GGA-PBEsol predicts that Si3Ge4 (space group C2/m) has a volume of 21.7 Å³ per atom.

HSE predicts that ZrRhPdPt (space group Pmmm) has a density of states within about 0.2 eV of the Fermi level of 0.491 states/eV per atom and a mean Fermi velocity of 5.430 10⁵ m/s.

r²SCAN predicts that orthorhombic perovskite barium titanate (+1.5% shear strain between [010] and [100]) (remark: doubtful) has a hole mass (harmonic mean over directions) of 1.472 m_e.

LDA predicts that BaMgSi (space group P6_3/mmc) has a density of states within about 0.2 eV of the Fermi level of 0.115 states/eV per atom.

PET-MAD-S 1.6 (machine-learned potential) gives KSnBi (space group P63mc) an energy of formation of -0.36 eV per atom.

r²SCAN gives Cu3VSe2Te2 (space group I-4m2) an energy of formation of -0.44 eV per atom.

GGA-PBEsol predicts that W2GaC (space group P6_3/mmc) has a lowest optical phonon at the zone centre (negative if imaginary) of 59.69 cm⁻¹.

r2SCAN+rVV10 gives MnPt3Se8 (space group C2/m) a mean distance from the Mn site to its 6 nearest neighbours of 2.524 Å.